Simulation summary

Compound	Space group	Case	Functional	Remark	Result
orthorhombic Er₃Cu₃AlSi₂	Cmc2₁	-	DFT-r2SCAN	4f moments left out	magnetic moment 0.00 μB per atom
tetragonal ordered CdTe₀.₅Se₀.₅	P-4m2	-	DFT-HSE06	-	calculated band gap 1.31 eV
hexagonal Zr₆CoAl₂	P-62m	-	DFT-r2SCAN	-	shear modulus 58 GPa; Young's modulus 148 GPa
triclinic AgSc₂₃Se₂₄S₂₄	P1	-	DFT-r2SCAN	-	bulk modulus 53 GPa
monoclinic SrHf₈C₂N₈	P2/c	-	DFT-r2SCAN	-	magnetic moment 0.00 μB per atom
CsLi2TlTiO4	P1	-	r²SCAN+rVV10	-	bulk modulus 36 GPa
monoclinic Hf₂N₂Po	P2₁/m	-	DFT-r2SCAN	-	shear modulus 30 GPa; Young's modulus 83 GPa
(010) orthorhombic Tl₂WO₆ surface	Pbcn	-	DFT-r2SCAN	-	ionization energy 7.24 eV
(01-12) rhombohedral W₆TeBr₃Cl₇ surface	R32	-	PET-MAD	-	adsorption energy of whole H2 by a learned potential, which relaxed the structures -0.34 eV
YCo3GeB	P6/mmm	(10-12) surface	DFT-r2SCAN	-	surface energy 2.08 J/m²
orthorhombic Cs₃Hf₆Zr₄C₅O₁₀	Cmcm	-	DFT-r2SCAN	-	density 7.59 g/cm³; energy above competing phases 49 meV/atom; cohesive energy 6.98 eV/atom; states at Fermi level 0.13 per eV per atom
Be2GaSi2N5	Cc	-	DFT-r2SCAN	-	formation energy -1.22 eV per atom